DFT results

According to PBEsol, ZrTiSiGe (Pm) has an enthalpy of formation of -0.8 eV per atom.

At the HSE06@PBE level, C(N) (site 4 of 8) in monoclinic GeSi2N4 (Pm) (1 in 16) shows a calculated max. energy gap near EF of 2.416 eV, a calculated HOMO-LUMO energy gap ΔEHL of 1.962 eV, a net spin magnetic moment per cell of 1 μ_B and a maximum local spin moment of 0.234 μ_B.

According to PBE, neutral V(S) (next to 3 In and 1 Zn) in a sheet of ZnIn2S4 (zinc thioindate) (28-atom cell) (remark: doubtful) has an E_vac − E_CBM of 5.2 eV.

According to PBEsol, monoclinic ordered Ta0.5Nb0.5As0.25P0.75 (Cm) has a unit-cell edge length a of 11.83 Å, a length of lattice vector b of 3.341 Å, a c of 13.40 Å and a β angle of the conventional unit cell of 106.4 °.